Simulation summary

Al at the Ga site near the interface of pseudomorphic Al0.25Ga0.75N on a GaN(0001) substrate, 6.2 Å into the GaN from interface 1, the Ga face, (0001), of GaN against Al0.25Ga0.75N, at a site bonded to 4 N by r²SCAN (remark: one site in one model; shallow levels aren't counted) -> stable charge across the gap of GaN 0.00 e
Se at the site of a nitrogen dangling bond with three Ga neighbours, near the interface of an Al2O3 on GaN(0001) stack, 1.2 Å into the GaN from interface 2, the N face, (000-1), of GaN against Al2O3 by r²SCAN (remark: one site in one model; shallow levels aren't counted) -> stable charge across the gap of GaN 0.00 e
Si dangling bond with three N back-bonds plus an added F atom near the interface between Si3N4 and GaN(1-100), 4.5 Å into the amorphous Si3N4 from interface 1 by r²SCAN (remark: one site in one model; shallow levels aren't counted; a lower structure may be missing) -> stable charge across the gap of GaN 0.00 e
Al2SiO5/GaN(0001) interface with a nearby oxygen vacancy, 4.8 Å into the amorphous Al2SiO5 from interface 2, the N face, (000-1), of GaN against Al2SiO5, at a site bonded to 3 Al by r²SCAN (remark: one site in one model; shallow levels aren't counted; includes a wider rearrangement of the stack; a lower structure may be missing) -> stable charge across the gap of GaN 2 e